Simulation summary

## a free-standing (001) film of 8 cation layers cut from monoclinic (P21/c) Hf0.5Zr0.5O2, Hf and Zr in alternate planes, with 2 H2O taken up on each face per 27 Å² cell
HSE06 on r²SCAN+rVV10 geometries results
remark: this method missed its lab check; sensitive to the arrangement of H; the k-mesh can miss a band edge
ionization energy (IE) from the bulk VBM to the higher of the two faces' vacuum levels: 7.19 eV
ionisation energy I from bulk E$_{v}$ at the face with lower E$_{vac}$: 6.88 eV

## free-standing (111) slab of polar orthorhombic (Pca21) ZrO$_{2}$ with 2 cation layers, polar axis c, with 4 H2O taken up on each face and 1 × (H⁺ taken off on the positive face and H⁺ added on the negative face) per 46 Å² cell
HSE06 on r²SCAN+rVV10 geometries results
remark: this method missed its lab check; some molecules are loosely bound and turn easily; sensitive to the arrangement of H; the k-mesh can miss a band edge
IP (bulk VBM, P⁺ surface): 6.94 eV
ionisation potential from the bulk valence band maximum at the negatively polarised face: 6.26 eV

## a free-standing (111) film of 5 cation layers cut from monoclinic (P21/c) HfO2, with 1 × (O replaced by 2 Cl) on each face per 49 Å² cell
r²SCAN+rVV10 results
remark: not checked against measurements; the k-mesh can miss a band edge
IP (average of both sides): 7.60 eV
average electron affinity (EA) of the top and bottom surfaces: 3.63 eV
calculated electronic band gap (counting any surface states): 3.97 eV